Calculated properties

With DFT (r2SCAN), we obtain for the 121Sb Mössbauer spectrum of CrPd6Sb (P4/mmm) a Sb isomer shift δ (vs. InSb) of 0.80 mm/s, a Mössbauer quadrupole coupling of antimony of 0.16 mm/s, an EFG Vzz (Sb) of -0.37 ×10²¹ V/m² and a (Vxx − Vyy)/Vzz at the Sb site of 0.00. With DFT (r2SCAN), we obtain for the 121Sb Mössbauer spectrum of HoMo2SbO9 (C2/c) a Sb isomer shift δ (vs. InSb) of -3.78 mm/s, a Mössbauer quadrupole coupling of antimony of 17.47 mm/s, an EFG Vzz (Sb) of -39.8 ×10²¹ V/m² and a (Vxx − Vyy)/Vzz at the Sb site of 0.06. Calculations on recoil-free γ-ray resonance absorption by antimony-121 in TiSb(PO₄)₃ (R3c, no. 161) with DFT (r2SCAN) yield a Sb isomer shift δ (vs. InSb) of 10.56 mm/s, a Mössbauer quadrupole coupling of antimony of -0.34 mm/s, an EFG Vzz (Sb) of 0.78 ×10²¹ V/m² and a (Vxx − Vyy)/Vzz at the Sb site of 0.00. With DFT (r2SCAN), we obtain for the 121Sb Mössbauer spectrum of CoSn6Sb (C2/m) a Sb isomer shift δ (vs. InSb) of -1.00 mm/s, a Mössbauer quadrupole coupling of antimony of -4.10 mm/s, an EFG Vzz (Sb) of 9.36 ×10²¹ V/m² and a (Vxx − Vyy)/Vzz at the Sb site of 0.70. With r²SCAN+rVV10, we obtain for the 121Sb Mössbauer spectrum of Sr3CaSb2S (Immm) a Sb isomer shift δ (vs. InSb) of 1.32 mm/s, a Mössbauer quadrupole coupling of antimony of 4.43 mm/s, an EFG Vzz (Sb) of -10.1 ×10²¹ V/m² and a (Vxx − Vyy)/Vzz at the Sb site of 0.90. With r²SCAN+rVV10, we obtain for recoil-free γ-ray resonance absorption by antimony-121 in ZnInSb₂ (I4̄2d, no. 122) a Sb isomer shift δ (vs. InSb) of -0.09 mm/s, a Mössbauer quadrupole coupling of antimony of 2.98 mm/s, an EFG Vzz (Sb) of -6.79 ×10²¹ V/m² and a (Vxx − Vyy)/Vzz at the Sb site of 0.65. Calculations on recoil-free γ-ray resonance absorption by antimony-121 in PaSbH₂ (R3̄m, no. 166) with DFT (r2SCAN) yield a Sb isomer shift δ (vs. InSb) of 0.53 mm/s, a Mössbauer quadrupole coupling of antimony of 0.17 mm/s, an EFG Vzz (Sb) of -0.38 ×10²¹ V/m² and a (Vxx − Vyy)/Vzz at the Sb site of 0.00. Calculations on recoil-free γ-ray resonance absorption by antimony-121 in Pd₂Sn₄Sb (R3̄m, no. 166) with DFT (r2SCAN) yield a Sb isomer shift δ (vs. InSb) of -2.62 mm/s, a Mössbauer quadrupole coupling of antimony of -5.75 mm/s, an EFG Vzz (Sb) of 13.1 ×10²¹ V/m² and a (Vxx − Vyy)/Vzz at the Sb site of 0.00. With DFT (r2SCAN), we obtain for recoil-free γ-ray resonance absorption by antimony-121 in Y₆SbP₂S₃ (C2/m, no. 12) a Sb isomer shift δ (vs. InSb) of 1.62 mm/s, a Mössbauer quadrupole coupling of antimony of -0.58 mm/s, an EFG Vzz (Sb) of 1.32 ×10²¹ V/m² and a (Vxx − Vyy)/Vzz at the Sb site of 0.64. Calculations on recoil-free γ-ray resonance absorption by antimony-121 in GdGeSbO₆ (P312, no. 149) with DFT (r2SCAN) yield a Sb isomer shift δ (vs. InSb) of 8.13 mm/s, a Mössbauer quadrupole coupling of antimony of -1.91 mm/s, an EFG Vzz (Sb) of 4.36 ×10²¹ V/m² and a (Vxx − Vyy)/Vzz at the Sb site of 0.00. Calculations on the 121Sb Mössbauer spectrum of MoMnSb (F-43m) with DFT (r2SCAN) yield a Sb isomer shift δ (vs. InSb) of 3.22 mm/s, a Mössbauer quadrupole coupling of antimony of -0.04 mm/s, an EFG Vzz (Sb) of 0.091 ×10²¹ V/m² and a (Vxx − Vyy)/Vzz at the Sb site of 0.00. Calculations on recoil-free γ-ray resonance absorption by antimony-121 in Y₅Sb₄Te (I4/m, no. 87) with r²SCAN+rVV10 yield a Sb isomer shift δ (vs. InSb) of 1.59 mm/s, a Mössbauer quadrupole coupling of antimony of 0.74 mm/s, an EFG Vzz (Sb) of -1.68 ×10²¹ V/m² and a (Vxx − Vyy)/Vzz at the Sb site of 0.14.